With optB86b-vdW, we obtain for S substituting for Br in WOBr2I2 in C2/m (25% S) (remark: doubtful) a density of electronic states g(E) within roughly 0.4 eV on either side of the Fermi level of 0.587 states/eV per atom.

With M06, we obtain for barium polonide (BaPo) in Fm-3m, #225 a calculated maximum bandgap in the neighbourhood of the Fermi energy of 2.388 eV and a calculated energy separation between the highest filled and lowest empty states of 2.388 eV.